Computed values

Calculations on Ga2AlInP4 (space group No. 38) with PET-OMAD-S (machine-learned potential) yield a minimum optical phonon frequency ω_min at the Γ point (imaginary modes negative) of 55.13 1/cm.
With SevenNet-0 (machine-learned potential), we obtain for La2Al2O2Se3S (space group Pmc21) (on the lattice of La2Ga2O2Se3S) a minimum optical phonon frequency ω_min at the Γ point (imaginary modes negative) of 41.91 1/cm.
With MACE-MPA-0 (machine-learned potential), we obtain for NiAuAg2 (space group R3m) a minimum optical phonon frequency ω_min at the Γ point (imaginary modes negative) of 47.71 1/cm.
With PBEsol, we obtain for AlAgCo2 (space group No. 156) (-1% [1-100] uniaxial strain) a minimum optical phonon frequency ω_min at the Γ point (imaginary modes negative) of 71.22 1/cm.
With PBEsol, we obtain for Ga6AsP2Sb3 (space group C2/m) a minimum optical phonon frequency ω_min at the Γ point (imaginary modes negative) of 49.35 1/cm.
Calculations on Ga4InP3Sb2 (space group No. 160) ((0001) biaxial strain, ε = +1.5%) with PET-OMAD-S+D3(BJ) (machine-learned potential) yield a minimum optical phonon frequency ω_min at the Γ point (imaginary modes negative) of 32.52 1/cm.
Calculations on Ni3ZnC (space group Pm-3m) (+1.6% biaxial strain in the (001) plane) with PBEsol yield a minimum optical phonon frequency ω_min at the Γ point (imaginary modes negative) of 137.4 1/cm.
Calculations on Al3GaTi2 (space group No. 166) with PET-MAD-S 1.6 (machine-learned potential) yield a minimum optical phonon frequency ω_min at the Γ point (imaginary modes negative) of 85.10 1/cm.
Calculations on Al5PAs4 (space group No. 119) with rev-vdW-DF2 yield a minimum optical phonon frequency ω_min at the Γ point (imaginary modes negative) of 74.14 1/cm.
With PBEsol, we obtain for Hg2Zn2SeTe3 (space group No. 156) a minimum optical phonon frequency ω_min at the Γ point (imaginary modes negative) of 20.39 1/cm.
With PBEsol, we obtain for CuAu2Sc3 (space group No. 123) a minimum optical phonon frequency ω_min at the Γ point (imaginary modes negative) of 57.74 1/cm.
With MACE-MPA-0+D3(BJ) (machine-learned potential), we obtain for AlLa2SbTe6 (space group No. 8) a minimum optical phonon frequency ω_min at the Γ point (imaginary modes negative) of -31.57 1/cm.
Calculations on ZnV2O6 (space group Amm2) with MACE-MPA-0 (machine-learned potential) yield a minimum optical phonon frequency ω_min at the Γ point (imaginary modes negative) of 70.41 1/cm.
Calculations on InNi3 (space group No. 221) with rVV10 yield a minimum optical phonon frequency ω_min at the Γ point (imaginary modes negative) of 124.7 1/cm.
Calculations on CuMgRbSe2 (space group No. 13) (same cell size and shape as KMgCuSe2) with PBEsol yield a minimum optical phonon frequency ω_min at the Γ point (imaginary modes negative) of -51.07 1/cm, an ε_∞ (isotropic average) of 5.118 and a static refractive index n(0) averaged over directions of 2.262.
Calculations on CoCrNb (space group No. 74) (external pressure of 6 GPa) with r2SCAN yield a minimum optical phonon frequency ω_min at the Γ point (imaginary modes negative) of 122.7 1/cm.